Task: estimate the r2SCAN result for the (11-20) Sc2MgN surface [P63/mmc, #194] (4.8 Å slab).
Answer: calculated band gap 0.00 eV

Task: estimate the DD-PBE0 result for a neutral O interstitial defect (O_{i}) in InBaLiCl6 [P312, #149] (27-atom supercell).
Answer: calculated widest gap near the Fermi level 6.337 eV and calculated gap between filled and empty levels 6.337 eV

Q: What does HSE06 give for a neutral O vacancy (VO) (site 4 of 4) in CuMg2As2O8 [P-1, #2] (26-atom supercell) (remark: doubtful)?
A: The calculated widest gap near the Fermi level is 3.059 eV.

Task: estimate the revTPSS result for neutral Se on the Te site (SeTe) (site 2 of 3) in ordered PbSe0.25Te0.75 [Pm, #6] (32-atom supercell, elemental reference states) (remark: doubtful: it includes the strain energy of another functional's geometry).
Answer: formation energy -0.23 eV

Task: estimate the SevenNet-l3i5 (machine-learned potential) result for a neutral Ti vacancy in BaLaTi2O6 [P4/mmm] (30-atom cell, from the pure elements).
Answer: formation energy 5.41 eV

Task: estimate the r2SCAN+SOC result for neutral N on the C site (NC) in Y8C3N [R-3m, #166] (24-atom supercell).
Answer: density of states within about 0.4 eV of the Fermi level 0.694 states/eV per atom

Task: estimate the optB88-vdW result for Zn2Pd2Cu2Ca [Imm2, #44].
Answer: density of states within about 0.4 eV of the Fermi level 0.290 states/eV per atom

Task: estimate the PBEsol result for a neutral Ga vacancy (VGa) (site 2 of 3) in Ga4PtRh3Sr2 [P-4m2, #115] (30-atom supercell).
Answer: density of states within about 0.4 eV of the Fermi level 0.382 states/eV per atom

Task: estimate the optB88-vdW result for Al substituting for Ga in TiIr2Ga [P4/mmm] (1 in 8) (remark: doubtful: it includes the strain energy of another functional's geometry).
Answer: substitution energy -0.99 eV

Task: estimate the LDA result for a Sb-on-Ge substitution (SbGe) in KGeH3 [P21/m, #11] (1 out of 6) (remark: doubtful: the moment doesn't fit the electron count, so bands are partly filled on this k-mesh).
Answer: calculated widest gap near the Fermi level 1.635 eV and calculated gap between filled and empty levels 0.000 eV

Task: estimate the PET-OMat-S (machine-learned potential) result for a neutral Co vacancy in ThCr2Si2-type SrCo2Si2 [I4/mmm] (25-atom cell, from the pure elements).
Answer: formation energy 1.49 eV

Q: What does SevenNet-0 (machine-learned potential) give for In2Ni6AuAg [Cm, #8]?
A: The formation energy is 0.02 eV/atom.

Task: estimate the PET-OMAD-S (machine-learned potential) result for a S-on-N substitution (SN) in cubic antiperovskite Cu3PdN (1 out of 8).
Answer: substitution energy 0.99 eV

Q: What does r2SCAN give for Rh2LaSi2N [I4/mmm, #139]?
A: The volume is 15.9 Å³/atom.

Task: estimate the r2SCAN-L result for Mo3KTe3 [P63/m, #176].
Answer: volume 27.3 Å³/atom

Q: What does r2SCAN give for GaAl2P2Sb [I-4m2]?
A: The mean electron effective mass is 0.35 m_e.